crystal  symmetry  theory  result
Sr7Ti9P4O16  I4mm, tetragonal  r²SCAN  density 4.60 g/cm³; energy above competing phases 49 meV/atom; cohesive energy 6.01 eV/atom; states at Fermi level 0.22 per eV per atom
SmTh  R-3m, rhombohedral  r²SCAN  density 9.70 g/cm³; states at Fermi level 1.371 per eV per atom